Calculated properties

MACE-MPA-0 (machine-learned potential) run on MnCo (Pm-3m), +3.6% biaxial strain in the (110) plane finished: energy relative to the unstrained cell = 32.32 meV/atom, mean in-plane stress, positive in tension = 11.17 GPa
DFT-PBEsol run on Ag₂HgGeS₂Te₂ (C2), -1.5% uniaxial deformation along [010] finished: energy relative to the unstrained cell = 0.441 meV/atom, uniaxial stress, positive in tension = -0.352 GPa
DFT (r2SCAN) run on Pd-Ag-Sn compound Pd₂AgSn (P4/mmm) (remark: doubtful) finished: mean distance to the nearest neighbour = 2.799 Å
PET-MAD-S 1.6 (machine-learned potential) run on Ag₃AuTeSe (R3), (0001)-plane biaxial strain: +1.6% finished: volume = 24.8 Å³/atom
hybrid DFT (HSE06) run on CdZn₃GeO₆ (R3m) finished: volume = 11.9 Å³/atom
AM05 run on YPdCdGe2 (F222) finished: density of states within about 0.4 eV of the Fermi level = 0.254 states/eV per atom
DFT-PBEsol run on Rb₂CaCl₂I₂ (I4/mmm), (001)-plane biaxial strain: -1% finished: energy relative to the unstrained cell = 1.197 meV/atom, mean in-plane stress, positive in tension = -0.532 GPa
DFT-PBEsol run on Ta-W-Ti compound Ta₂W₃Ti₂ (R3̄m) finished: elastic constant C33 = 321.2 GPa, elastic constant C44 = 62.06 GPa, Poisson's ratio (Hill average) = 0.357, longitudinal speed of sound in a polycrystal = 4.591 km/s, transverse speed of sound in a polycrystal = 2.165 km/s, elastic Debye temperature = 286.9 K
CHGNet 0.3.0+D3(BJ) (machine-learned potential) run on Y2Ge2O7 (C2/m), +1% biaxial strain in the (001) plane finished: energy relative to the unstrained cell = 1.171 meV/atom, mean in-plane stress, positive in tension = 1.335 GPa
DFT (r2SCAN) run on In₂Al₂NAs₃ (Amm2) finished: lowest optical phonon at the zone centre (negative if imaginary) = 43.45 cm⁻¹
PBEsol+DMFT run on Ba-Y-Pd-Ga compound BaYPd₂Ga₂ (P3̄m1) finished: largest lasting moment of a d shell in the paramagnet = 0.014 μB, largest instantaneous moment of a d shell = 0.708 μB, mass enhancement of the quasiparticles = 1.005
TPSS run on Mg-Ag-Sn compound Mg₆AgSn (P4/mmm) finished: computed band gap = 0.00 eV
PET-OMAD-S (machine-learned potential) run on MgCuAs (magnesium copper arsenide) (P6₃/mmc) finished: bulk modulus = 77 GPa
SG4 run on BaCa₃Se₄ (barium calcium selenide) (P4/mmm) finished: lowest optical phonon at the zone centre (negative if imaginary) = 44.44 cm⁻¹, mean electronic relative permittivity = 5.855, long-wavelength refractive index (mean over directions) = 2.420, birefringence (extraordinary less ordinary index) = 0.000
HISS run on hcp aluminum (P6₃/mmc), -1.6% uniaxial deformation along [0001] (remark: doubtful: the k-mesh, or the interpolation on it, may be too coarse) finished: density of states within about 0.2 eV of the Fermi level = 0.347 states/eV per atom
hybrid DFT (HSE06) run on Pb2Zn2SeSTe2 (Pm) finished: volume = 29.1 Å³/atom
HSE06+D3 run on silicon tetrafluoride (I4̄3m) (remark: doubtful: two programs disagree under rVV10) finished: lattice constant a = 5.424 Å; vs observed: a = 5.42 Å (cubic)
DFT-PBEsol run on MgInGa₄Se₈ (magnesium indium gallium selenide) (F4̄3m) finished: volume = 23.2 Å³/atom
DFT (r2SCAN) run on Cd₄SeTe₃ (P3m1) finished: lowest optical phonon at the zone centre (negative if imaginary) = 24.02 cm⁻¹, mean lattice thermal conductivity at 300 K = 4.292 W/(m K), lattice thermal conductivity across the c axis at 300 K = 4.396 W/(m K), lattice thermal conductivity along the c axis at 300 K = 4.082 W/(m K), mean lattice thermal conductivity at 300 K with a single isotope of each element = 4.342 W/(m K)
DFT-PBEsol run on Co3RhFe2Ga2 (Fmmm) finished: energy of formation = -0.21 eV/atom
DFT (LDA) run on PtPdSi₄ (platinum palladium silicide) (P4/mmm), P = 15 GPa finished: lowest optical phonon at the zone centre (negative if imaginary) = 84.74 cm⁻¹
PET-OMat-S (machine-learned potential) run on InGa₂Al₂N₅ (indium gallium aluminum nitride) (I4̄m2) finished: volume = 12.1 Å³/atom
DFT (r2SCAN) run on PbGe₉ (lead germanide) (Cm) finished: mean distance from the Pb site to its 4 nearest neighbours = 2.681 Å
optB88-vdW run on Nb-Rh compound NbRh (P4/mmm) finished: density of states within about 0.2 eV of the Fermi level = 0.854 states/eV per atom, mean Fermi velocity = 5.915 10⁵ m/s